We ran r2SCAN+rVV10//rev-vdW-DF2 on CH2CCHCCH adsorbed on the Mo (110) facet (remark: the same calculation in rev-vdW-DF2 missed its lab check on binding energies) and found that its harmonic ΔG_ads at 200 °C, 10 Pa is -5.02 eV, its harmonic ΔG_ads at 300 °C, 10 Pa is -4.69 eV and its harmonic ΔG_ads at 400 °C, 10 Pa is -4.37 eV.
We ran rev-vdW-DF2 on Co(tmeda)Cl2 adsorbed on Si-terminated CoSi2(111) (tmeda: tetramethylethylenediamine) (remark: this method missed its lab check on binding energies; some starts fell apart, so it may be short-lived) and found that its harmonic ΔG_ads at 200 °C, 10 Pa is -0.59 eV, its harmonic ΔG_ads at 300 °C, 10 Pa is -0.30 eV and its harmonic ΔG_ads at 400 °C, 10 Pa is -0.03 eV.
We ran rev-vdW-DF2 on CH3NCH2 adsorbed on Si-terminated tetragonal MoSi2(112) (remark: this method missed its lab check on binding energies) and found that its harmonic ΔG_ads at 200 °C, 10 Pa is -0.27 eV, its harmonic ΔG_ads at 300 °C, 10 Pa is 0.01 eV and its harmonic ΔG_ads at 400 °C, 10 Pa is 0.28 eV.
When CH3CCH adsorbed on Al/Sc-terminated Al3Sc(111) is calculated with r2SCAN+rVV10//rev-vdW-DF2 (remark: the same calculation in rev-vdW-DF2 missed its lab check on binding energies), the harmonic ΔG_ads at 200 °C, 10 Pa is -1.09 eV, the harmonic ΔG_ads at 300 °C, 10 Pa is -0.83 eV and the harmonic ΔG_ads at 400 °C, 10 Pa is -0.57 eV.
We ran optB88-vdW//rev-vdW-DF2 on CH4 adsorbed on the Ru (10-11) facet (remark: the same calculation in rev-vdW-DF2 missed its lab check on binding energies) and found that its harmonic ΔG_ads at 200 °C, 10 Pa is 0.65 eV, its harmonic ΔG_ads at 300 °C, 10 Pa is 0.81 eV and its harmonic ΔG_ads at 400 °C, 10 Pa is 0.98 eV.
When CH3NCH2 adsorbed on Al/Ir-terminated IrAl(110) is calculated with optB88-vdW//rev-vdW-DF2 (remark: the same calculation in rev-vdW-DF2 missed its lab check on binding energies), the harmonic ΔG_ads at 200 °C, 10 Pa is -0.20 eV, the harmonic ΔG_ads at 300 °C, 10 Pa is 0.08 eV and the harmonic ΔG_ads at 400 °C, 10 Pa is 0.36 eV.
When SiF2 adsorbed on Si-terminated Mo5Si3(110) is calculated with RPBE//rev-vdW-DF2 (remark: the same calculation in rev-vdW-DF2 missed its lab check on binding energies), the harmonic ΔG_ads at 200 °C, 10 Pa is -0.47 eV, the harmonic ΔG_ads at 300 °C, 10 Pa is -0.21 eV and the harmonic ΔG_ads at 400 °C, 10 Pa is 0.03 eV.
When O2 adsorbed on CoAl(110) exposing both Al and Co atoms is calculated with RPBE//rev-vdW-DF2 (remark: the same calculation in rev-vdW-DF2 missed its lab check on binding energies; some starts fell apart, so it may be short-lived), the harmonic ΔG_ads at 200 °C, 10 Pa is -0.22 eV, the harmonic ΔG_ads at 300 °C, 10 Pa is 0.03 eV and the harmonic ΔG_ads at 400 °C, 10 Pa is 0.27 eV.
When CH3NH2 adsorbed on Ir(111) is calculated with optB88-vdW//rev-vdW-DF2 (remark: the same calculation in rev-vdW-DF2 missed its lab check on binding energies), the harmonic ΔG_ads at 200 °C, 10 Pa is -0.22 eV, the harmonic ΔG_ads at 300 °C, 10 Pa is 0.03 eV and the harmonic ΔG_ads at 400 °C, 10 Pa is 0.28 eV.
We ran optB88-vdW//rev-vdW-DF2 on Al(C2H5)F2 adsorbed on RhAl(110) exposing both Al and Rh atoms (remark: the same calculation in rev-vdW-DF2 missed its lab check on binding energies) and found that its harmonic ΔG_ads at 200 °C, 10 Pa is -0.63 eV, its harmonic ΔG_ads at 300 °C, 10 Pa is -0.35 eV and its harmonic ΔG_ads at 400 °C, 10 Pa is -0.07 eV.
We ran RPBE//rev-vdW-DF2 on Br adatom on the Si-terminated (10-12) surface of NbSi2 (remark: the same calculation in rev-vdW-DF2 missed its lab check on binding energies) and found that its harmonic ΔG_ads at 200 °C, 10 Pa is -1.73 eV, its harmonic ΔG_ads at 300 °C, 10 Pa is -1.53 eV and its harmonic ΔG_ads at 400 °C, 10 Pa is -1.32 eV.
We ran r2SCAN+rVV10//rev-vdW-DF2 on CH3CH2CH2CH3/RuSi(110) (CsCl-type, Ru/Si-terminated) (remark: the same calculation in rev-vdW-DF2 missed its lab check on binding energies) and found that its harmonic ΔG_ads at 200 °C, 10 Pa is 0.58 eV, its harmonic ΔG_ads at 300 °C, 10 Pa is 0.82 eV and its harmonic ΔG_ads at 400 °C, 10 Pa is 1.05 eV.